Simulation summary

Crystal & Symmetry & Theory & Result \\
\hline
AmSeS & P21/c & DFT (r2SCAN) & volume magnetization μ$_{0M}$ 1.07 T; electron spin polarisation at ε$_{F}$ 91 % \\
GdAgZnP$_{2}$ & P3m1 & hybrid DFT (HSE06) & computed band gap 0.88 eV \\